Computed values

Ga(NEt2)3 adsorbed on α-cristobalite SiO2(101) with 4.9 single silanols per nm², coverage 0.61 per nm², reacted: GaC12H31N3 (with H from the surface, on O); RPBE-D3//r2SCAN+rVV10 (remark: the same calculation in r2SCAN+rVV10 missed its lab check; counts from the monomer, though the vapour can be largely dimers; other products may be lower); reactive adsorption energy from the gas (negative if exothermic) -2.50 eV
W(CO)6 adsorbed on the clean, buckled-dimer Si(100)-p(2×2) surface, coverage 0.85 per nm², reacted: split into WC5O5 (on Si) and CO (on Si), 1 W-C bond opened; rev-vdW-DF2//r2SCAN+rVV10 (remark: the same calculation in r2SCAN+rVV10 missed its lab check; other products may be lower); reactive adsorption energy from the gas (negative if exothermic) -1.60 eV
AlEt3 adsorbed on bare α-Al2O3(0001), coverage 0.73 per nm², reacted: split into AlC2H5 (on O) and 2 × C2H5 (on Al), 2 Al-C bonds opened; RPBE-D3//r2SCAN+rVV10 (remark: not checked against measurements; counts from the monomer, though the vapour can be largely dimers; other products may be lower); reactive adsorption energy from the gas (negative if exothermic) -4.31 eV